Calculated properties

[r2SCAN+rVV10] amorphous Nb2O5, reaction Nb-O + CH3OH → Nb-OCH3 + H-O of one molecule with one Nb-O bond, at one 1.83 Å bond picked as typical, with the attacked Nb bonded to 5 O, and the leaving O to 2 Nb at an angle of 136° to the bond, at the transition state (remark: a learned potential made the glass; other bonds change too; the attacked bond doesn't fully break; the search may have missed a lower form): attacked-Nb Bader charge = 2.80 e, AIM charge on the departing oxygen atom = -1.21 e, Bader charge of the molecule-derived O = -1.19 e, Bader charge of the transferred hydrogen = 0.65 e